Computed values

InGaZnO₄ in the amorphous phase, O atom (bonded to 1 In and 3 Zn; 3.25 Å from the defect) at interstitial H (charge +1; as a hydroxyl; nearest metals Ga at 2.4 Å, Zn at 2.5 Å, Zn at 2.7 Å, Zn at 2.8 Å and Ga at 2.9 Å)
functional: HSE06 on r2SCAN geometries
remark: such values missed their lab check; a learned potential made the glass; includes a lasting rearrangement of the glass
¹⁷O C_Q: 1.77 MHz